DFT results

DFT (r2SCAN) gives BaSrZr2O6 [Amm2] (remark: doubtful) a hole effective mass m<sub>h</sub>* harmonically averaged over directions of 1.302 m_e.

PBEsol+D3 predicts that anti-Ruddlesden–Popper Ba4As2O [I4/mmm] (+2.4% biaxial strain in the (100) plane, other dimensions held) has a hole effective mass m<sub>h</sub>* harmonically averaged over directions of 0.282 m_e, an E(ε) − E(0) of 12.18 meV atom⁻¹ and an average in-plane normal stress (+ tensile, − compressive) of 2.399 GPa.